K2AlF6 (space group P-3m1), (11-20) surface, 11.2 Å film by HISS (remark: doubtful: a missing or small moment may come from starting with too little spin, or none) -> density of states within about 0.2 eV of the Fermi energy 0.468 states/eV per atom
ZrCu2Ga (space group P6_3/mmc), (10-10) surface plane, 10.8 Å thick film by r²SCAN -> density of states within about 0.2 eV of the Fermi energy 0.433 states/eV per atom